First-principles data

When InHf3B (space group Pm-3m) is calculated with PET-MAD-S 1.6 (machine-learned potential), the G_VRH is 66.86 GPa, the isotropic Young's modulus in the Voigt–Reuss–Hill (VRH) scheme is 170.3 GPa, the C11 is 254.2 GPa, the C12 is 61.22 GPa, the C44 is 52.10 GPa and the ν_VRH is 0.274.

We ran r2SCAN meta-GGA on SnCrO2 (space group P6_3/mmc) and found that its lowest Γ-point phonon frequency excluding acoustic modes (imaginary reported as negative) is 40.23 cm-1.

We ran GW (G₀W₀@PBE) on LiBaSb (space group P-6m2) (on the lattice of LiBaAs) and found that its theoretical Eg is 0.80 eV.

When ZnSrCaN2 (space group I4mm) is calculated with DFT (PBEsol), the G_VRH is 40.61 GPa, the isotropic Young's modulus in the Voigt–Reuss–Hill (VRH) scheme is 103.8 GPa, the C11 is 136.6 GPa, the C12 is 34.35 GPa and the C13 is 43.12 GPa.

We ran r²SCAN+D3(BJ)-ATM on AgRbBr2 (space group P4/nmm) (same cell size and shape as CsAgBr2) (remark: without LO-TO splitting) and found that its highest phonon wavenumber at q = 0 (without LO–TO splitting) is 156 cm-1.

We ran PET-MAD-S 1.6+D3(BJ) (machine-learned potential) on AlInTe3 (space group C2/m) and found that its maximum phonon frequency at Γ (simulation cell) is 341.9 cm-1.

We ran r²SCAN+rVV10 on Ni3In (space group P63/mmc) and found that its atomic volume is 12.5 Å³/atom.

We ran HSEsol on Hf2CN (space group Pmma) (same cell size and shape as Nb2CN) and found that its theoretical Eg is 0.00 eV.